{"compound": "4H-carborundum", "space_group": "#186", "system": "pair made of the fluorine interstitial and a silicon-site vacancy (F_i–V_Si), 4H polytype, charge 0, spin 3/2, on the hexagonal site of Si, about Cs symmetry, nucleus: C with 4 Si at 1.87 to 1.90 Å, 2.87 Å from the atom with the most spin, mean of 2 alike", "method": "PBEsol on HSE06 geometries", "remark": "a state with opposed spins is lower; not HSE06's ground state", "A_iso(¹³C) [MHz]": 6.46, "axial component b of the carbon-13 hyperfine tensor (A∥ = a + 2b) [MHz]": 1.63, "spin density integrated over the atom's Voronoi cell [electrons]": 0.046}
{"compound": "monoclinic zirconium oxide", "system": "carbon interstitial (C_i), charge +1, spin 1/2, about C1 symmetry, nucleus: C with 2 O at 1.40 Å and 2 Zr at 2.34 to 2.39 Å, part of the defect and with the most spin", "method": "r2SCAN on HSE06 geometries", "remark": "this charge is never the stable one; in a test radical the isotropic part was over 25% off the all-electron value", "A_iso(¹³C) [MHz]": 174, "axial component b of the carbon-13 hyperfine tensor (A∥ = a + 2b) [MHz]": 64.0}
{"compound": "C", "space_group": "Fd-3m", "system": "interstitial C next to interstitial C, charge +1, spin 1/2, about C2h symmetry, nucleus: C with 4 C at 1.51 to 1.55 Å, 2.13 Å from the atom with the most spin, mean of 4 alike", "method": "PBEsol on HSE06 geometries", "remark": "not a gapped ground state in this method", "A_iso(¹³C) [MHz]": 21.2, "axial component b of the carbon-13 hyperfine tensor (A∥ = a + 2b) [MHz]": 2.78, "spin density integrated over the atom's Voronoi cell [electrons]": 0.021}
{"compound": "alpha-quartz SiO2", "space_group": "P3221", "system": "C on Si's site next to Sn on Si's site, charge +1, spin 1/2, about C1 symmetry, nucleus: C with 3 O at 1.26 to 1.29 Å, part of the defect, 2.53 Å from the atom with the most spin", "method": "r2SCAN on HSE06 geometries", "remark": "in a test radical the isotropic part was over 25% off the all-electron value", "A_iso(¹³C) [MHz]": 0.06, "axial component b of the carbon-13 hyperfine tensor (A∥ = a + 2b) [MHz]": 0.99}
{"compound": "monoclinic hafnium dioxide", "system": "carbon-on-oxygen substitution (C_O), charge +1, spin 1/2, on the O site with 3 Hf at a mean 2.08 Å, about C1 symmetry, nucleus: C with 1 O at 1.46 Å and 2 Hf at 2.14 to 2.20 Å, part of the defect and with the most spin", "method": "DD-PBE0 on HSE06 geometries", "A_iso(¹³C) [MHz]": 87.1, "axial component b of the carbon-13 hyperfine tensor (A∥ = a + 2b) [MHz]": 64.4, "spin density integrated over the atom's Voronoi cell [electrons]": 0.719}
{"compound": "wurtzite aluminium nitride", "space_group": "#186", "system": "carbon-on-aluminum substitution (C_Al), charge 0, spin 1/2, about Cs symmetry, nucleus: C with 3 N at 1.48 to 1.49 Å, part of the defect and with the most spin", "method": "PBEsol on HSE06 geometries", "A_iso(¹³C) [MHz]": 74.9, "axial component b of the carbon-13 hyperfine tensor (A∥ = a + 2b) [MHz]": 66.0, "spin density integrated over the atom's Voronoi cell [electrons]": 0.558}